DFT results

MACE-MPA-0 (machine-learned potential) gives TaMoIr3Co3 [Pm] a formation energy of -0.3 eV/atom.
BLYP predicts that FePtNi [Imm2] has a formation energy of -0.2 eV/atom.
GGA-PBE predicts that Sr2TiPbO6 [P4/mmm, No. 123] has a formation energy of -2.3 eV/atom.
GGA-PBE gives Ni2NCl [P-4m2, No. 115] (remark: doubtful: it includes the strain energy of another functional's geometry) a formation energy of 0.1 eV/atom.